{"compound": "ordered In₀.₇₅Al₀.₂₅As (11-20) surface", "space_group": "R3m, no. 160", "method": "r²SCAN", "surface energy [J/m²]": 0.60}
{"compound": "Na₂₂Sb₇S₃₁ (1-11) surface", "space_group": "P1, no. 1", "method": "r²SCAN", "remark": "perhaps lowered by a distortion", "surface energy [J/m²]": 0.27}